Hf2SnS4Se2 in P3m1, +1.5% biaxial strain in the (0001) plane by rev-vdW-DF2 → median optical transition energy 4.006 eV, elastic strain energy 4.610 meV atom⁻¹, half-trace of the in-plane stress tensor (compression negative) 2.138 GPa
C5N4 in R3c, +1% biaxial strain in the (11-20) plane by r2SCAN+D3(BJ) → median optical transition energy 8.573 eV
BaLuCuS3 in Cmcm by r2SCAN meta-GGA → median optical transition energy 6.121 eV
Sc2InGa2N5 in I4mm by DFT (PBEsol) → median optical transition energy 5.178 eV
PbTiO3 (PTO) in R3c by HSE06 hybrid DFT → median optical transition energy 6.929 eV
SrGa2P2 in P63/mmc, on the lattice of SrAl2P2 by TM → median optical transition energy 3.605 eV
K2TiBr4I2 in C2/m, at 6 GPa by HSE06 hybrid DFT (remark: doubtful: two programs disagree under PBEsol) → median optical transition energy 6.272 eV
ZrSe3 in P21/m by r2SCAN+D3(BJ) → median optical transition energy 4.246 eV
BeMg2SeTe2 in Imm2, -1.2% biaxial strain in the (010) plane by HSE06+BSE → median optical transition energy 5.091 eV
montroydite (mercury(II) oxide), -2.4% uniaxial strain along [010], other dimensions held by HSE06+BSE → median optical transition energy 5.446 eV
CS2 in Cmce, -1.6% biaxial strain in the (001) plane by r2SCAN+D3(BJ) → median optical transition energy 4.365 eV, elastic strain energy 0.107 meV atom⁻¹, half-trace of the in-plane stress tensor (compression negative) -0.051 GPa
N (nitrogen) in C2221, at 1.5 GPa by r2SCAN+D4 → median optical transition energy 11.84 eV
Ba2Sc2O5 in C2/m by r2SCAN meta-GGA → median optical transition energy 8.506 eV
ST12 germanium, -1.5% biaxial strain in the (100) plane by DFT (PBEsol) → median optical transition energy 2.016 eV, elastic strain energy 4.247 meV atom⁻¹, half-trace of the in-plane stress tensor (compression negative) -2.244 GPa
Rb3IrH6 in Fm-3m, at 3 GPa by mBJ → median optical transition energy 9.324 eV
Cs2TlPO4 in Imm2 by MGGAC → median optical transition energy 10.77 eV
CTe2 in Cmce by MS-B86bl → median optical transition energy 2.291 eV
wurtzstannite copper zinc tin sulfide by GAM → median optical transition energy 4.661 eV
C2H3CuClN in P21/m, on the lattice of C2H3AuClN by rev-vdW-DF2 → median optical transition energy 7.750 eV
BeCu2F4 in I-42m by HSE06+BSE → median optical transition energy 6.890 eV
Y2SiO5 (YSO) in Pnma by r2SCAN meta-GGA → median optical transition energy 10.51 eV
YGeTaO6 in P312, -3% biaxial strain in the (0001) plane by mBJ → median optical transition energy 10.93 eV
Mg3S2Se in P63mc, at 2 GPa by TM → median optical transition energy 6.918 eV
Zn2Cd2S2SeTe in Aem2 by HSE06 hybrid DFT → median optical transition energy 6.154 eV